Simulation summary

Ba<sub>8</sub>Ni<sub>6</sub>N<sub>7</sub> (space group C2/c)
functional: r²SCAN shifted to the HSE06 gap
refractive index at a wavelength of 589 nm: 2.13

CsKAuP (space group P2<sub>1</sub>/m), 197Au Mössbauer spectrum
functional: r²SCAN+rVV10
Au quadrupole splitting: -6.36 mm/s
EFG tensor eigenvalue V<sub>zz</sub> for Au: -59.9 ×10²¹ V/m²
Au quadrupolar asymmetry parameter η<sub>Q</sub>: 0.06

Ba<sub>2</sub>AgUO<sub>6</sub> (space group C2/m)
functional: r²SCAN shifted to the HSE06 gap
coefficient of direct absorption for 589 nm light: 18 per μm

Sr<sub>8</sub>MgAl<sub>2</sub> (space group Immm)
functional: DFT-r2SCAN
Al NQCC (absolute value): 4.95 MHz
highest-frequency Al NQR line: 1.46 MHz

Au<sub>2</sub>GeTe (space group R-3m), 197Au Mössbauer spectrum
functional: DFT-r2SCAN
Au quadrupole splitting: 0.29 mm/s
EFG tensor eigenvalue V<sub>zz</sub> for Au: 2.72 ×10²¹ V/m²
Au quadrupolar asymmetry parameter η<sub>Q</sub>: 0.00

AgCuAl<sub>2</sub>O<sub>4</sub> (space group P-6m2)
functional: r²SCAN + SOC
remark: The undoped crystal's own electrons and holes change the coefficient by 10 μV/K or more up to 10¹⁸ per cm³ at 900 K, and the second set's often at heavier doping and lower temperature too. Those values hang on the gap, and on giving electrons and holes the same relaxation time. r2SCAN usually makes a gap too narrow. HSE06 gives these bands a gap of 2.34 eV
Seebeck coefficient S<sub>a</sub> of the undoped material at 600 K: 38 uV/K
intrinsic S<sub>cc</sub>(600 K): -1098 uV/K

Ta<sub>2</sub>MnFe (space group Fm-3m)
functional: r²SCAN + SOC
m<sub>orb</sub>(Mn) for M ∥ c: -0.007 Bohr magnetons

Ba<sub>2</sub>SrNbO<sub>6</sub> (space group C2/m)
functional: DFT-r2SCAN
spin wave stiffness parameter D<sub>sw</sub>: 636 meV Å²
micromagnetic exchange stiffness: 1.6 pJ/m

VCr<sub>2</sub>B<sub>6</sub> (space group P6/mmm)
functional: r²SCAN + SOC
MCA constant: -0.21 MJ/m³
anisotropy energy E<sub>ani</sub>: -0.047 meV per magnetic atom

CsAuBr₂ (space group R3̄m), 197Au Mössbauer spectrum
functional: r²SCAN+rVV10
Au quadrupole splitting: -4.07 mm/s
EFG tensor eigenvalue V<sub>zz</sub> for Au: -38.4 ×10²¹ V/m²
Au quadrupolar asymmetry parameter η<sub>Q</sub>: 0.00

ordered BeSn<sub>0.5</sub>Ge<sub>0.5</sub>As<sub>2</sub> (space group I-4), Fe-for-Sn substitution (Fe<sub>Sn</sub>)
functional: DFT-HSE06
remark: further charges may be stable
(−/2−) charge transition level above the VBM: 0.82 eV
(−/2−) charge transition level below the CBM: 0.49 eV

YThOsGa (space group Amm2)
functional: DFT-r2SCAN
EFG tensor eigenvalue V<sub>zz</sub> for Os: -34.8 ×10²¹ V/m²
Os quadrupolar asymmetry parameter η<sub>Q</sub>: 0.19
Os NQCC (absolute value): 724 MHz
highest-frequency Os NQR line: 364 MHz